RaGdB12 (P4/mmm) / r²SCAN / minimum B–B interatomic distance 1.64 angstrom / shortest Gd–B bond length 3.05 angstrom / shortest Ra–B bond length 3.10 angstrom
Rb2NbSe3 (P-1) / r2SCAN+rVV10 / shortest Nb–Se bond length 2.40 angstrom / shortest Rb–Se bond length 3.46 angstrom
Y2RuAgC (P4/mmm) / r²SCAN / shortest Ru–C bond length 1.94 angstrom / shortest Y–C bond length 2.49 angstrom / shortest Y–Ag bond length 3.16 angstrom
YAg2Zn2 (I4/mmm) / r²SCAN / minimum Zn–Zn interatomic distance 2.42 angstrom / shortest Ag–Zn bond length 2.63 angstrom / shortest Y–Zn bond length 3.15 angstrom
In(NH3)F3 (Aem2) / r2SCAN+rVV10 / shortest N–H bond length 1.02 angstrom / shortest H–F bond length 1.88 angstrom / shortest In–F bond length 2.04 angstrom
GdTiGe (P4/nmm) / r²SCAN / shortest Ti–Ge bond length 2.73 angstrom / shortest Gd–Ge bond length 3.01 angstrom
UW3O11 (Pmma) / r2SCAN+U / shortest W–O bond length 1.82 angstrom / shortest U–O bond length 1.96 angstrom
Sr2YMnO5 (Cmc21) / r2SCAN+U / shortest Mn–O bond length 1.91 angstrom / shortest Y–O bond length 2.20 angstrom / shortest Sr–O bond length 2.44 angstrom
CaPd4Ge2 (P42/mnm) / r²SCAN / shortest Pd–Ge bond length 2.51 angstrom / shortest Ca–Ge bond length 3.06 angstrom
C2H9AsN4O4S (P-1) / r2SCAN+rVV10 / shortest H–N bond length 1.01 angstrom / shortest H–O bond length 1.01 angstrom / shortest C–N bond length 1.31 angstrom / shortest As–O bond length 1.66 angstrom / shortest C–S bond length 1.69 angstrom
LaFeO2(O2) (P-1) / r2SCAN+U / minimum O–O interatomic distance 1.47 angstrom / shortest Fe–O bond length 1.83 angstrom / shortest La–O bond length 2.44 angstrom
Pd4Au2Bi3 (C2/m) / r²SCAN / shortest Pd–Bi bond length 2.75 angstrom / shortest Pd–Au bond length 2.78 angstrom
TlCuBr5 (C2/c) / r2SCAN+U+rVV10 / shortest Cu–Br bond length 2.34 angstrom / shortest Tl–Br bond length 2.57 angstrom
C10H6B2N4F4 (C2/m) / r2SCAN+rVV10 / shortest C–H bond length 1.06 angstrom / minimum C–C interatomic distance 1.21 angstrom / shortest C–N bond length 1.33 angstrom / shortest B–F bond length 1.38 angstrom
LuCr4Cm3O12 (Pm) / r2SCAN+U / shortest Cr–O bond length 1.97 angstrom / shortest Lu–O bond length 2.20 angstrom / closest curium–oxygen separation 2.30 angstrom
Ti2MoGa3 (Cmmm) / r²SCAN / minimum Ga–Ga interatomic distance 2.67 angstrom / shortest Mo–Ga bond length 2.70 angstrom / shortest Ti–Ga bond length 2.70 angstrom